Crystal & Space group & Case & Functional & Remark & Substitution energy E$_{sub}$ [eV] \\
\hline
Ti$_3$Ta$_4$SiC$_4$ & No. 156 & Mo-on-Ta substitution (site 1 of 4), substitution level 1/16 & MACE-MPA-0 (machine-learned potential) & - & 0.21 \\
β-CuCNS & No. 186 & Sb-on-Cu substitution, substitution level 1/8 & r2SCAN+rVV10 & doubtful: it includes the strain energy of another functional's geometry & 2.74 \\
Ag$_2$ZnI$_4$ & No. 31 & Cd-on-Zn substitution, substitution level 1/4 & LDA & doubtful: it includes the strain energy of another functional's geometry & 0.13 \\
chalcopyrite ZnSnP$_2$ & - & Cu-on-Sn substitution, substitution level 1/8 & r2SCAN & doubtful & 1.97 \\
Ni$_2$AuSn$_4$ & No. 166 & Pd-on-Au substitution, substitution level 1/4 & r2SCAN & - & -0.61 \\
Zr3Ti3Ge2P & P-62m & W substituting for Ti, 1 in 9 & HSE06 & doubtful: it includes the strain energy of another functional's geometry & 1.41 \\
BaYIn2 & P4/mmm & La substituting for Ba, 1 in 8 & HSE06 & - & 0.01 \\
Sc$_4$RhPt$_2$Pd & No. 166 & Ni-on-Pt substitution, substitution level 1/8 & PBEsol & - & 1.53 \\
Ga$_3$Al$_3$AsSb$_5$ & No. 6 & Sn-on-Ga substitution (site 1 of 3), substitution level 1/6 & SOGGA & doubtful & 0.74 \\
Hg$_3$Zn$_5$S$_4$Te$_4$ & No. 6 & Sb-on-Te substitution (site 4 of 4), substitution level 1/8 & LDA & doubtful: it includes the strain energy of another functional's geometry & 1.23 \\
YGaAl$_2$N$_4$ & No. 6 & Ge-on-Ga substitution, substitution level 1/4 & LDA & doubtful: it includes the strain energy of another functional's geometry & 1.75 \\
Zn4SSeTe2 & No. 160 & point defect Cl_Se (site 2 of 2), 1/6 substitution & MACE-MPA-0 (machine-learned potential) & - & 0.21 \\